{"compound": "TiPt₄Se₅Te₅", "space_group": "P3m1", "system": "Br_Te (site 2 of 5), substitution level 1/15", "method": "MACE-MPA-0 (machine-learned potential)", "remark": "doubtful: it includes the strain energy of another functional's geometry", "energy of substitution [eV]": 0.36}
{"compound": "SrPdIn", "space_group": "Pnma", "system": "Cd_Pd, substitution level 1/8", "method": "rev-vdW-DF2", "remark": "doubtful: it includes the strain energy of another functional's geometry", "energy of substitution [eV]": 0.82}
{"compound": "ordered In₀.₅Ga₀.₅P₀.₅Sb₀.₅", "space_group": "I2₁2₁2₁", "system": "As_P, substitution level 1/8", "method": "DFT-HSE06", "remark": "doubtful: it includes the strain energy of another functional's geometry", "energy of substitution [eV]": -0.06}
{"compound": "yavapaiite-type SrGeP₂O₈", "space_group": "C2/m", "system": "Pb_Ge, substitution level 1/4", "method": "DFT-r2SCAN", "energy of substitution [eV]": 3.02}
{"compound": "Ir3Si2", "space_group": "P-3m1", "system": "Mn substituting for Ir (11-fold site), 1 in 18", "method": "DFT-HSE06", "remark": "doubtful: it includes the strain energy of another functional's geometry", "energy of substitution [eV]": 1.45}
{"compound": "Nb₅Mo", "space_group": "P4/mmm", "system": "Ti_Nb (site 1 of 3), substitution level 1/20", "method": "DFT-r2SCAN", "energy of substitution [eV]": 0.21}
{"compound": "scandium monotelluride (ScTe)", "space_group": "P6₃/mmc", "system": "Nb_Sc, substitution level 1/16", "method": "DFT-HSE06", "energy of substitution [eV]": 2.23}
{"compound": "stibnite antimony sulfide", "space_group": "Pnma", "system": "Ge_Sb (3-fold site), substitution level 1/16", "method": "HSE06+D3(BJ)", "remark": "doubtful: it includes the strain energy of another functional's geometry", "energy of substitution [eV]": 0.82}
{"compound": "AlF3", "space_group": "Pm-3m", "system": "Ga substituting for Al, 1 in 16", "method": "PET-OMat-S+D3(BJ) (machine-learned potential)", "energy of substitution [eV]": 4.05}
{"compound": "ordered Cd₀.₅Hg₀.₅S", "space_group": "P3m1", "system": "Bi_S (next to 4 Cd), substitution level 1/16", "method": "DFT-PBEsol", "energy of substitution [eV]": 2.81}
{"compound": "ordered Sn₀.₁₈₇₅Ge₀.₁₈₇₅Si₀.₆₂₅", "space_group": "Cm", "system": "As_Ge (site 1 of 3), substitution level 1/6", "method": "r²SCAN+rVV10", "remark": "doubtful: it includes the strain energy of another functional's geometry", "energy of substitution [eV]": 0.31}
{"compound": "La₂Ni₃IrGe₄", "space_group": "Cmm2", "system": "As_Ge (next to 2 Ir and 2 Ni), substitution level 1/12", "method": "rVV10", "remark": "doubtful: it includes the strain energy of another functional's geometry", "energy of substitution [eV]": -0.12}